Calculations on B$_{12}$CoV$_{5}$ in No. 191 with DFT-r2SCAN yield an energy of formation of -0.64 eV/atom.

Calculations on Mn$_{2}$NiO$_{6}$V in No. 2 with r²SCAN+rVV10 yield a density of 5.37 g/cm³, an energy above competing phases of 29 meV/atom and a cohesive energy of 5.49 eV/atom.

With DFT-HSE06, we obtain for ordered Cs$_{0.2}$Rb$_{0.8}$F in No. 83 a calculated least direct gap of 8.45 eV.

With DFT-r2SCAN, we obtain for BaSnF4 in P4/mmm a volume of 18.1 Å³/atom.